First-principles data

r2SCAN+D3(BJ) run on BNH5I (space group Cmc21) finished: median energy of optical excitations = 8.372 eV
SOGGA run on Ti4Rh4Bi3As (space group P-43m) finished: median energy of optical excitations = 2.543 eV
r2SCAN run on tetragonal Ag5F4Cl (space group I4/m, no. 87) finished: median energy of optical excitations = 6.371 eV
mBJ run on rock-salt SnTe (space group Fm-3m, no. 225), +0.5% uniaxial strain along [111] finished: median energy of optical excitations = 1.571 eV
PBEsol run on orthorhombic TlTaF8 (space group Amm2, no. 38) finished: median energy of optical excitations = 8.019 eV
r2SCAN run on trigonal Ba3As2S8 (space group P-3m1, no. 164) finished: median energy of optical excitations = 6.506 eV
LAK run on anticotunnite Li2O finished: median energy of optical excitations = 10.67 eV
PBEsol run on KBaHgSb (space group P-43m) finished: median energy of optical excitations = 1.730 eV, total-energy difference E − E(ordered F-43m) = 12.52 meV atom⁻¹, orientationally averaged effective hole mass (harmonic average) = 0.316 m₀
HSE06+BSE run on rhombohedral CaBi2TiO6 (space group R3, no. 146), at 8 GPa finished: median energy of optical excitations = 6.063 eV
MS2 run on tetragonal Sr2OTe (space group P4/nmm, no. 129), at 6 GPa finished: median energy of optical excitations = 6.124 eV
Hartree-Fock run on monoclinic Na4Y2ScInS8 (space group C2/m, no. 12), +2% biaxial strain in the (100) plane finished: median energy of optical excitations = 13.68 eV
TASK run on 4H-SnS2 (space group P63mc), at 8 GPa finished: median energy of optical excitations = 6.607 eV
HSE06+BSE run on rhombohedral CsIBr6 (space group R-3, no. 148) finished: median energy of optical excitations = 4.944 eV
HSE06+BSE run on monoclinic InNbP2O8 (space group C2/m, no. 12) finished: median energy of optical excitations = 5.952 eV
PBEsol run on monoclinic Rb2Na2Au2SbP (space group Pm, no. 6) finished: median energy of optical excitations = 2.705 eV
r2SCAN+D3(BJ) run on monoclinic YInCl6 (space group C2/m, no. 12) finished: median energy of optical excitations = 9.240 eV, total-energy difference E − E(ordered C2) = -4.001 meV atom⁻¹
HSE06+BSE run on montroydite (HgO) (space group Pnma) finished: median energy of optical excitations = 5.492 eV
PBEsol run on orthorhombic Y3GaO6 (space group Cmc21, no. 36), at 10 GPa finished: median energy of optical excitations = 9.353 eV
r2SCAN run on orthorhombic Ba3SnF2 (space group Cmcm, no. 63), at 1 GPa finished: median energy of optical excitations = 2.277 eV
r2SCAN run on cubic Cs2AuRhCl6 (space group Fm-3m, no. 225) finished: median energy of optical excitations = 2.083 eV
LAK run on chalcopyrite CdGeP2 (space group I-42d), +2.4% biaxial strain in the (110) plane finished: median energy of optical excitations = 4.157 eV, total energy per atom referenced to zero strain = 11.37 meV atom⁻¹, average in-plane stress (tensile positive) = 3.189 GPa
HSE06+BSE run on hexagonal YSeH (space group P-6m2, no. 187) finished: median energy of optical excitations = 4.904 eV
r2SCAN run on orthorhombic LaBiIn2O6 (space group Pmn21, no. 31), +0.5% biaxial strain in the (010) plane finished: median energy of optical excitations = 7.182 eV
PBEsol run on monoclinic Al3BNP3 (space group Cm, no. 8), -1% biaxial strain in the (010) plane finished: median energy of optical excitations = 4.590 eV, total energy per atom referenced to zero strain = 2.529 meV atom⁻¹, average in-plane stress (tensile positive) = -2.521 GPa
PBEsol run on rhombohedral NaLiGeTeO6 (space group R3, no. 146), on the lattice of NaLiTiTeO6 finished: median energy of optical excitations = 8.886 eV
PBEsol+D3(BJ) run on trigonal Al3B3N3SbP2 (space group P31m, no. 157), +1.5% biaxial strain in the (0001) plane finished: median energy of optical excitations = 5.174 eV, total energy per atom referenced to zero strain = 6.504 meV atom⁻¹, average in-plane stress (tensile positive) = 5.729 GPa
HSE06+BSE run on trigonal SnPbMg2Se2Te2 (space group P3m1, no. 156), -2% biaxial strain in the (0001) plane finished: median energy of optical excitations = 3.787 eV
r2SCAN+D3(BJ) run on CS2 (space group Cmce), -0.8% biaxial strain in the (001) plane finished: median energy of optical excitations = 4.367 eV, total energy per atom referenced to zero strain = 0.013 meV atom⁻¹, average in-plane stress (tensile positive) = -0.016 GPa
HSE06+BSE run on NaCaAs (space group F-43m), on the lattice of NaCaP finished: median energy of optical excitations = 4.124 eV
PBEsol run on rhombohedral SrBi2HfO6 (space group R3, no. 146) finished: median energy of optical excitations = 5.902 eV
rev-vdW-DF2 run on rhombohedral C5N4 (space group R3c, no. 161), +2% biaxial strain in the (11-20) plane finished: median energy of optical excitations = 7.930 eV, total energy per atom referenced to zero strain = 0.439 meV atom⁻¹, average in-plane stress (tensile positive) = 0.472 GPa
r2SCAN run on rhombohedral CaSbO3 (space group R-3, no. 148), +1.5% shear strain between [11-20] and [0001] finished: median energy of optical excitations = 6.509 eV, total energy per atom referenced to zero strain = 0.536 meV atom⁻¹, τ_shear = 0.830 GPa